| compound | symmetry | functional | cell volume per atom [Å³ per atom] |
|---|---|---|---|
| Ga$_{2}$Cu$_{2}$YBa | #164 | vdW-DF-cx | 22.2 |